DFT results

Compound & Symmetry & System & Method & Remark & Surface energy [J m⁻²] \\
\hline
Ni6GaAs(111) slab & P4/mmm & - & DFT (r2SCAN) & - & 1.9 \\
Nb2AuAl3(10-11) slab & P6_3/mmc & - & r2SCAN+rVV10 & - & 2.3 \\
B2 RuGa(211) slab & - & - & DFT (r2SCAN) & - & 2.2 \\
HfRuGa & P-62m & (11-20) surface & DFT (PBEsol) & - & 2.4 \\
CaCu2O2 & I41/amd & (100) surface & DFT (r2SCAN) & - & 0.8 \\
Sc3N2S(10-10) slab & P6_3/mmc & - & r2SCAN+rVV10 & - & 1.8 \\
Fe8Co2Si(201) slab & C2/m & - & DFT (r2SCAN) & - & 2.6 \\
W3B2(100) slab & P4/mbm & - & DFT (r2SCAN) & - & 3.3 \\
VFe4Co & P3m1 & (20-21) surface & DFT (r2SCAN) & - & 2.8 \\
As2Te2S(0001) slab & R-3m & - & r2SCAN+rVV10 & - & 0.2 \\
ordered MgGeAs1.5P0.5(11-1) slab & C2 & - & r2SCAN+rVV10 & - & 0.8 \\
Cu2MgSnTe4(001) slab & I-42m & - & r2SCAN+rVV10 & may be polar & 0.9 \\
K2LiBO3(001) slab & C2 & - & DFT (r2SCAN) & may be polar & 0.8 \\
DyMnFe(013) slab & Imma & - & DFT (r2SCAN) & - & 1.4 \\
Hf2CuGe4(041) slab & Cmcm & - & r2SCAN+rVV10 & - & 1.7 \\
Hf2TiN(010) slab & Immm & - & DFT (r2SCAN) & - & 2.0 \\
AgMg2AlTe4(101) slab & I-42m & - & DFT (r2SCAN) & - & 0.4 \\
PbIn2Te4(011) slab & Cccm & - & r2SCAN+rVV10 & - & 0.2 \\
CdInAlSe4(102) slab & I-4 & - & r2SCAN+rVV10 & - & 0.7 \\
MgSn2As2(011) slab & Cmc2_1 & - & r2SCAN+rVV10 & may be polar & 0.6 \\
GeAs3S6(01-12) slab & R3 & - & r2SCAN+rVV10 & - & 0.2 \\
BiTeSe(20-1) slab & C2/m & - & DFT (r2SCAN) & - & 0.1 \\
Bi4O4Se3(113) slab & Amm2 & - & DFT (r2SCAN) & - & 0.4 \\
PrPd2Ga(101) slab & Pnma & - & DFT (r2SCAN) & - & 1.1 \\